Computed values

When CoTiSi in Pnma ((001)-plane biaxial strain: -2.4%) is calculated with MGGAC, the computed energy band gap is 0.00 eV.
We ran r2SCAN meta-GGA on AgNa5As2S8 in Pm (+1.5% [010] uniaxial strain, lateral dimensions fixed) (remark: doubtful) and found that its reciprocal of the direction-averaged inverse hole effective mass is 2.826 m_0.
When C14H20MnN2S10 in P-1 is calculated with GW (G0W0@r2SCAN), the computed energy band gap is 3.38 eV.
We ran PET-OMat-S (machine-learned potential) on PbRhTiLi in F-43m (using the LiZrRhPb cell parameters) and found that its Voigt–Reuss–Hill shear modulus is 27.36 GPa, its Young's modulus E in the Hill approximation is 73.84 GPa, its C11 is 110.3 GPa, its C12 is 67.56 GPa, its C44 is 32.24 GPa and its Hill-averaged Poisson ratio is 0.350.
We ran DFT (PBEsol) on Ni2YbAs2 in I4/mmm (remark: doubtful: the average over energy may be far from the value at the Fermi level itself, and can even change the other way) and found that its electronic density of states near the Fermi level (within about 0.2 eV) is 0.955 states/eV per atom.
When Cu4SiGeS6 in P1 is calculated with HSE06 hybrid DFT, the computed energy band gap is 1.63 eV.
When stannite-type SnCu2MgS4 is calculated with DFT (PBEsol), the reciprocal of the direction-averaged inverse hole effective mass is 0.252 m_0.
We ran PBEsol+DMFT on NbCo4Ti5 in P4/mmm (on the lattice of NbCo4Al5) and found that its maximum long-time d-shell magnetic moment in the paramagnetic phase is 0.335 Bohr magnetons, its largest instantaneous d-shell magnetic moment is 1.738 Bohr magnetons and its quasiparticle mass enhancement is 1.391.